First-principles data

Compound	System	Theory	Remark	Co 2p3/2 core-level shift with respect to the substrate line [eV]
clean Co(0001)	surface Co atom (bonded to 9 Co, and to Cl of the adsorbate; level with the adsorbate-free surface's top heavy atom; one of 11 alike) beside reacted SnCl4 (split into Sn (on Co) and 4 × Cl (on Co)), adsorbed at a surface density of 1.19 × 10¹⁴ per cm²	PBEsol ΔSCF on r2SCAN+rVV10 geometries	its lab check passed, but had no case like this; other products may be lower; about the mean of a spin-split line	-0.22
uncovered (111) face of CoSi$_{2}$ with a terminal silicon–cobalt–silicon trilayer	surface Co atom (bonded to 7 Si, and to Ti of the adsorbate; 0.7 Å below the adsorbate-free surface's top heavy atom) beside intact adsorbed Ti(OMe)4, adsorbed at a surface density of 0.91 × 10¹⁴ per cm²	RPBE ΔSCF on r2SCAN+rVV10 geometries	its lab check passed, but had no case like this	0.28